Calculated properties

Task: estimate the DFT (r2SCAN) result for a free-standing (10-10) slab, 1.17 nm thick, of ruthenium metal (P63/mmc) (10-layer slab, Ru-terminated on both sides with an as-cut outer interlayer spacing of 0.78 Å, ordered F adlayer on the top surface at 8.7 atoms/nm²) (remark: magnetic here, unlike the bulk, perhaps spuriously).
Answer: adsorbate height h_F measured from the film's topmost atom 1.56 Å and shortest F–Ru adsorbate–substrate distance 2.06 Å